{"formula": "β-Ga₂O₃ (C2/m) with substitutional Br_O at a concentration of 1.6×10²¹ cm⁻³ (2.78% of O sites)", "case": "periodic array of neutral dopants, site beside 3 Ga (1 of them tetrahedral), at the undoped r2SCAN lattice, site symmetry m", "xc": "DFT (r2SCAN)", "remark": "not checked against measurements; forms that distort the whole host were lower", "mean Br nearest-neighbour bond length [Å]": 2.442, "shortest bond length around Br [Å]": 2.438, "maximum Br–ligand bond length [Å]": 2.451, "Br displacement from the substitutional site [Å]": 0.46, "average nearest-neighbor distance of the replaced atom in the undoped crystal [Å]": 1.909}
{"formula": "iridium monosilicide(101) surface", "sg": "Pnma", "case": "outer planes as cut: Ir2/Ir2/Si/Si at depths of 0.0/1.7/1.9/2.5 Å, axes: 5.6 × 3.3 × 6.3 Å", "xc": "RPBE//rev-vdW-DF2", "remark": "not checked against measurements", "surface energy σ (at mid-range chemical potentials) [J/m^2]": 3.63}
{"formula": "amorphous Si3N4 with 4.3 NH2 and 4.3 NH per nm²", "case": "reaction N-H* + MoO2Cl2 → N-MoO2Cl* + HCl at a full inhibitor layer of HCOOH (bound by HCOOH + NH2* → CHO2* + NH3; 4.3 per nm²), less one molecule per cell,, 1.16 nm² cell", "xc": "r²SCAN+rVV10", "remark": "one patch of a glass that a learned potential made; the slab has a lower form", "q_Bader of the reacting N atom at the transition state [e]": -1.94, "q_Bader of the reacting H atom at the transition state [e]": 0.44, "q_Bader of the reacting Mo atom at the transition state [e]": 2.51, "q_Bader of the reacting Cl atom at the transition state [e]": -0.60}
{"formula": "pristine TiC(100)", "case": "full inhibitor layer of butanethiol (bound by BuSH → C4H9S* + H*), 1.21 nm² supercell, coverage of 2.5 molecules/nm²", "xc": "r²SCAN+rVV10", "mean S-Ti bond length to the surface [Å]": 2.55, "mean S-C bond length to the surface [Å]": 1.80, "mean charge of a molecule's largest adsorbed fragment from Bader analysis [e]": -0.19, "inhibitor-induced change in the dipole moment of the cell, relative to the uninhibited surface, positive if its positive end points away from the surface [e Å]": 1.21}
{"formula": "bare Mo(110) surface relative to amorphous Ta₂O₅ with 4.7 OH nm⁻²", "case": "initial uptake of MoCl5 after the inhibitor 3-hexyne (100 Pa; a full layer wherever it stays), gas-phase precursor at a pressure of 10 Pa", "xc": "transition-state theory on optB88-vdW//r²SCAN+rVV10 (no better than guessing on published processes)", "remark": "r2SCAN+rVV10 missed its lab check on sticking probabilities; first steps on ideal surfaces, not a film's selectivity; one patch of a glass that a learned potential made; the limits are for a further step that takes 1 s or no time; the slab has a lower form; this approach missed its lab check on selectivity; uptake on Mo(110) is rough; uptake on Ta2O5 may be too high", "lower bound on the base-10 logarithm of the uptake rate on Mo(110) relative to Ta₂O₅ at 400 °C": -4.6, "lower bound on the base-10 logarithm of the uptake rate on Mo(110) relative to Ta₂O₅ at 550 °C": -7.0, "maximum log10 ratio of uptake rates, Mo(110) over Ta₂O₅, at 400 °C (upper bound)": -0.1, "maximum log10 ratio of uptake rates, Mo(110) over Ta₂O₅, at 550 °C (upper bound)": -0.4}
{"formula": "P21/c HfO₂ with 6.25% of the cations replaced by Mg and 12.5% by Ta", "case": "fully relaxed Hf₂₆Ta₄Mg₂O₆₄ supercell, one special quasi-random structure", "xc": "hybrid DFT (HSE06)", "remark": "not checked against measurements", "minimum pseudocubic lattice parameter [Å]": 5.099, "intermediate pseudocubic lattice parameter [Å]": 5.149, "largest pseudocubic lattice parameter [Å]": 5.282}
{"formula": "a 3-atom Co cluster on Ru(0001)", "case": "lowest form found, unreacted with the surface", "xc": "RPBE", "remark": "the same calculation in r2SCAN+rVV10 missed its lab check", "average adatom–adatom binding energy per atom of the cluster, isolated-adatom reference (positive = attractive) [eV]": 0.25, "E_(N−1) + E_1 − E_N (adsorbed clusters and isolated adatom) [eV]": 0.63, "energy per atom relative to the bulk metal [eV]": 0.56, "per-atom atomization energy of the supported cluster, to free atoms and the bare surface [eV]": 3.79}
{"formula": "adsorbed Hf(N(CH₃)₂) fragment on the mixed Hf–N-terminated (100) facet of HfN", "xc": "rev-vdW-DF2", "remark": "the program warned about an electronic state", "shortest Hf-N distance (adsorbate Hf, surface N) [Å]": 2.08, "nearest-neighbor distance from adsorbate Hf to surface Hf [Å]": 3.05, "shortest N-Hf distance (adsorbate N, surface Hf) [Å]": 2.34, "intra-adsorbate Hf–N bond length [Å]": 2.19, "intra-adsorbate C–N bond length [Å]": 1.47}
{"formula": "TiO₂ in the rutile structure", "case": "(110) film clamped to the lattice of MoO2, space group Imma", "xc": "DFT (PBEsol)", "remark": "not checked against measurements", "frequency of the lowest optical mode at Γ in the 24-atom cell without LO-TO splitting [cm^-1]": 58, "highest optical phonon frequency at q = 0 (24-atom cell, no non-analytical correction) [cm^-1]": 806}
{"formula": "gaseous XeF2", "case": "name: xenon difluoride", "xc": "B2GP-PLYP-D3(BJ)//ωB97X-D3(BJ)", "remark": "not checked against measurements", "IP_vert [eV]": 12.23, "first adiabatic ionization energy [eV]": 12.48, "electron affinity at the fixed neutral geometry [eV]": 0.55, "adiabatic electron affinity E_ea [eV]": 2.64, "anion vertical detachment energy [eV]": 4.59}
{"formula": "amorphous 1:1:4 indium-gallium-zinc oxide", "case": "O atom (bonded to 3 Zn; 3.73 Å from the defect) at an O vacancy holding one H (charge -1; as H on metal; the missing O was bonded to 4 Zn; nearest metals Zn at 1.1 Å, Zn at 1.6 Å, Zn at 2.2 Å, Zn at 3.2 Å and Zn at 3.3 Å)", "xc": "DFT (r2SCAN)", "remark": "such values missed their lab check; a learned potential made the glass; metals trap two of the electrons, and in HSE06 such forms are almost never as stable as charge +1; includes a lasting rearrangement of the glass", "¹⁷O quadrupolar coupling constant C_Q [MHz]": 4.19, "EFG asymmetry parameter η": 0.34}
{"formula": "Mo in place of one Co atom 3.0 Å below the Co/Si-terminated CoSi(100) surface", "xc": "r²SCAN+rVV10 on rescaled rev-vdW-DF2 geometries", "remark": "the same calculation in rev-vdW-DF2 missed its lab check on pure metals; the slab may have a lower magnetic state", "E_seg (vs. equivalent site 4.3 Å deep, negative when this site is preferred) [eV]": -0.24}
{"formula": "InGaZnO₄ in a low-density amorphous state at 5.53 g/cm³", "case": "O atom (bonded to 1 In, 1 Ga and 1 Zn; 3.40 Å from the defect) at an O vacancy holding one H (charge -1; as H on metal; the missing O was bonded to 2 In, 1 Ga and 1 Zn; nearest metals Zn at 1.6 Å, In at 2.0 Å, In at 2.7 Å, Ga at 3.3 Å and Zn at 3.4 Å)", "xc": "DFT (r2SCAN)", "remark": "such values missed their lab check; a learned potential made the glass; metals trap two of the electrons, and in HSE06 such forms are almost never as stable as charge +1; includes a lasting rearrangement of the glass", "¹⁷O quadrupolar coupling constant C_Q [MHz]": -2.91, "EFG asymmetry parameter η": 0.48}
{"formula": "adsorbed Ge₂H₆ on bare Cu(111)", "case": "adsorbed as the whole molecule, 1.14 per square nanometre", "xc": "r²SCAN+rVV10", "remark": "this method missed its lab check; partly dissociated, with a bond stretched by over 18%; at best metastable, as a reacted form is lower in r2SCAN+rVV10", "binding energy to the surface (negative if bound) [eV]": -1.29}
{"formula": "oxygen vacancy (V_O) close to the interface between amorphous SiO₂ and amorphous InGaZnO₄ (model 2)", "case": "d = 3.4 Å from interface 2 into a-InGaZnO₄, first shell 1 Ga / 1 In / 1 Zn, E_F = E_V (a-InGaZnO₄), μ ref. O₂ molecule", "xc": "HISS", "remark": "one site in one model; includes a wider rearrangement of the stack; a lower structure may be missing; not checked against measurements", "defect formation energy in charge state +2 [eV]": -1.27}
{"formula": "amorphous gallium-zinc oxide (1:1 Ga:Zn)", "case": "Zn atom (neighbours O at 1.95, 2.07, 2.28 and 2.48 Å; H at 1.59 Å; nearest metal Zn at 3.13 Å; 1.59 Å from the defect) at interstitial H (charge -1; as H on metal; nearest metals Zn at 1.6 Å, Ga at 2.6 Å, Zn at 2.6 Å, Zn at 3.0 Å and Ga at 3.1 Å)", "xc": "DFT (r2SCAN)", "remark": "such values missed their lab check; a learned potential made the glass; usually not the lowest form at this charge", "C_Q(⁶⁷Zn) [MHz]": 24.3, "EFG asymmetry parameter η": 0.76}
{"formula": "the gas-phase ligand exchange Al(CH3)2Cl + Zn(C2H5)2 → Al(C2H5)(CH3)2 + Zn(C2H5)Cl", "xc": "ωB97X-D3(BJ)", "reacting Al-Cl bond length in reactant 1 [Å]": 2.11, "Al–Cl Mayer bond order in the first reactant (reacting bond)": 1.14, "first reactant's Hirshfeld charge on aluminum [e]": 0.58, "internuclear distance of the reacting Zn–C bond in the second reactant [Å]": 1.96, "Zn–C Mayer bond order in the second reactant (reacting bond)": 0.97, "Hirshfeld charge on Zn in the second reactant [e]": 0.48}
{"formula": "AlN(0001) with every outermost Al atom capped, 75% by NH₂ and 25% by NH₃", "case": "(dimethylamino)trimethylsilane adsorbed, surface cell area 1.00 nm²", "xc": "rev-vdW-DF2//r²SCAN+rVV10", "remark": "not checked against measurements; the polar slab has an unscreened field", "energy of molecular adsorption, with negative values meaning bound [eV]": -0.55}
{"formula": "the reaction Ni(iPr-amd)* + H* → Ni* + HiPr-amd* on Al/Ni-terminated NiAl(110)", "case": "HiPr-amd: N,N'-diisopropylacetamidine, iPr-amd: N,N'-diisopropylacetamidinate", "xc": "RPBE//rev-vdW-DF2", "remark": "the saddle is only one stage's, and another may be higher; a much lower path may exist; DFT didn't follow the whole path", "E_act vs. separately adsorbed reactants [eV]": 1.54}
{"formula": "CH₃CH_ad → CH₃_ad + CH_ad on ZrSi₂(021) (Si-term., c < a < b)", "xc": "r²SCAN+rVV10//rev-vdW-DF2", "remark": "the same calculation in rev-vdW-DF2 missed its lab check", "barrier height from the adsorbed reactant to the transition state [eV]": 2.10}
{"formula": "isolated neutral Be–Pb diatomic system", "case": "lowest state found, impact parameter b = 0, vs. E_cm", "xc": "scalar-relativistic CCSD(T)", "remark": "not checked against measurements; lacks spin-orbit coupling, which matters here", "minimum approach distance at an energy of 1 eV [Å]": 1.840, "minimum approach distance at an energy of 3 eV [Å]": 1.685, "minimum approach distance at an energy of 10 eV [Å]": 1.430, "minimum approach distance at an energy of 30 eV [Å]": 1.143, "minimum approach distance at an energy of 100 eV [Å]": 0.852}
{"formula": "Si0.5Ge0.5(100)-(2×1), with one Cl on each dimer atom, after adsorbing 6.5 O per nm²", "case": "reaction O(g) → O(surface), 1.23 nm² cell", "xc": "HSE06//r²SCAN+rVV10", "remark": "r2SCAN+rVV10 missed its lab check on metals; a rebuilt layer, which a real surface needn't reach; one random arrangement of the alloy", "ΔE_r averaged over coverage from 0 to this value [eV]": -6.38}
{"formula": "solid W(C4H6)(C5H5)(allyl) (C4H6 has SMILES C=CC=C)", "case": "molecular crystal, space group P21/c, Z = 4 in the primitive cell, hypothetical structure based on the Mo analogue", "xc": "r²SCAN-D4//rev-vdW-DF2", "remark": "the same calculation in rev-vdW-DF2 missed its lab check on differences between like compounds", "static energy of sublimation ΔE_sub, phonons and molecular vibrations excluded [kJ mol⁻¹]": 89.7, "ΔH_subl at 298 K (est., static energy less 2RT) [kJ mol⁻¹]": 84.8, "D4 contribution to ΔE_sub (static) [kJ mol⁻¹]": 58.3}
{"formula": "WSi2", "sg": "I4/mmm", "case": "free-standing 1.65 nm diameter [110] nanowire, 72 atoms per repeat, as W24Si48", "xc": "PBEsol on rescaled r²SCAN geometries", "remark": "not checked against measurements", "energy per atom relative to the bulk crystal at 0 K [eV per atom]": 0.557, "effective surface energy γ_eff at 0 K (excess energy per nominal area) [J/m^2]": 2.74}